Simulation summary

With HISS, we obtain for InNi3 (Pm-3m) (+3.6% shear, axes [110] and [001]) a magnetic moment of 0.61 μB per atom. With rigid-ion Morse (force field), we obtain for Mg2SiGeO6 (P1) (ε_[001] = +0.75%, uniaxial) (remark: doubtful: it relaxed to a cell whose proportions differ from the given one's by over 8%) a strain energy E_s of 0.252 meV atom⁻¹ and a uniaxial tensile stress (negative in compression) of 1.058 GPa. With PBEsol+SOC, we obtain for AlB2 (P6/mmm) a DOS within ~0.2 eV of E_F of 0.125 states/eV per atom. Calculations on Sn3GaMg4Ba2 (P-4m2) (ε_[001] = +0.5%, uniaxial) with PBEsol yield a DOS within ~0.2 eV of E_F of 0.372 states/eV per atom, a strain energy E_s of 0.047 meV atom⁻¹ and a uniaxial tensile stress (negative in compression) of 0.253 GPa.